AmI3 (space group P63/m)
functional: HISS
maximum spin magnetic moment on a single atom: 5.950 Bohr magnetons

CZn2 (space group Fm-3m, #225)
functional: r2SCAN
ΔEf: 0.60 eV atom⁻¹

BiCs2S4Sb (space group R3m, #160), (2,2) superlattice
functional: HSE06
effective mass of electrons: 0.27 m_e

1T-manganese diselenide (space group P-3m1, #164)
functional: r2SCAN+rVV10
DOS within ~0.4 eV of EF: 0.288 states/eV per atom
spin polarization P close to the Fermi level: 74.06 %
maximum spin magnetic moment on a single atom: 3.440 Bohr magnetons
experimental value: MnSe2 (pyrite, Pa-3): ordered moment = 5 μB (for Mn)

LuSe2 (space group P4/nmm, #129)
functional: LDA
remark: doubtful: it includes the strain energy of another functional's geometry
ΔEf: -1.50 eV atom⁻¹

chalcopyrite ZnSiAs2 (space group I-42d)
functional: PBEsol
hole effective mass (harmonic mean over directions): 0.152 m_e

Rb2K2AgAuP2 (space group Pm), 2 + 2 superlattice
functional: PBEsol
theoretical bandgap energy: 0.98 eV

CoFeGeRu (space group R-3m, #166), (2,2) superlattice
functional: HISS
DOS within ~0.4 eV of EF: 0.220 states/eV per atom
spin polarization P close to the Fermi level: 34.87 %
maximum spin magnetic moment on a single atom: 3.482 Bohr magnetons

ordered Fe2Rb0.5K0.5Se2 (space group P4/mmm, #123), (1,1) superlattice
functional: PET-OMat-S (machine-learned potential)
atomic volume: 21.6 Å³/atom

Mn2SSe2, two-dimensional (2D) nanosheet, 2L, θ = 180°, Se atop S
functional: rVV10
net magnetization: 1.55 Bohr magnetons per atom

cubic BaZrO3 (space group Pm-3m)
functional: MS-PBEl
effective mass of electrons: 0.52 m_e

AsCsZn (space group P63/mmc, #194)
functional: SCAN+rVV10
remark: doubtful
effective mass of electrons: 0.07 m_e